{"formula": "trimolybdenum silicide", "sg": "Pm-3n, #223", "case": "vacancy-assisted tungsten migration, occupying the Mo lattice site, associated with a missing Mo atom", "xc": "optB86b-vdW on r2SCAN geometries", "remark": "not checked against measurements", "binding energy of the solute–vacancy pair (positive values mean binding) [eV]": 0.04}
{"formula": "AuAl2", "sg": "Fm-3m", "case": "Sc migration by the vacancy mechanism, on Al's site, paired with a vacancy of Al", "xc": "DFT (r2SCAN)", "remark": "not checked against measurements", "binding energy of the solute–vacancy pair (positive values mean binding) [eV]": 0.14}
{"formula": "IrAl", "sg": "Pm-3m, #221", "case": "vacancy-assisted scandium migration, occupying the Al lattice site, associated with a missing Al atom", "xc": "optB86b-vdW on r2SCAN geometries", "remark": "not checked against measurements", "binding energy of the solute–vacancy pair (positive values mean binding) [eV]": 0.00}
{"formula": "tungsten disilicide", "sg": "I4/mmm, #139", "case": "vacancy-assisted calcium migration, occupying the Si lattice site, associated with a missing Si atom", "xc": "PBEsol on r2SCAN geometries", "remark": "not checked against measurements; may not be converged with the cell's size", "binding energy of the solute–vacancy pair (positive values mean binding) [eV]": 0.92}
{"formula": "vanadium nitride", "sg": "P-6m2, #187", "case": "vacancy-assisted silicon migration, occupying the N lattice site, associated with a missing N atom", "xc": "DFT (r2SCAN)", "remark": "not checked against measurements; a structure wasn't relaxed in its final electronic state", "binding energy of the solute–vacancy pair (positive values mean binding) [eV]": 0.57}
{"formula": "ruthenium monosilicide", "sg": "Pm-3m, #221", "case": "vacancy-assisted gold migration, occupying the Ru lattice site, associated with a missing Ru atom", "xc": "RPBE on r2SCAN geometries", "remark": "not checked against measurements; may not be converged with the cell's size", "binding energy of the solute–vacancy pair (positive values mean binding) [eV]": 0.50}
{"formula": "trinickel silicide", "sg": "Pm-3m, #221", "case": "vacancy-assisted sodium migration, occupying the Ni lattice site, associated with a missing Ni atom", "xc": "RPBE on r2SCAN geometries", "remark": "not checked against measurements", "binding energy of the solute–vacancy pair (positive values mean binding) [eV]": 0.54}
{"formula": "cobalt disilicide", "sg": "Fm-3m, #225", "case": "vacancy-assisted potassium migration, occupying the Si lattice site, associated with a missing Si atom", "xc": "optB86b-vdW on r2SCAN geometries", "remark": "not checked against measurements; the host rearranges differently round the pair and the lone vacancy", "binding energy of the solute–vacancy pair (positive values mean binding) [eV]": 3.50}